TASK predicts that TaCo2B2 (I4/mmm) (-2.25% biaxial strain in the (110) plane, other dimensions held) has a calculated energy band gap of 0.0 eV.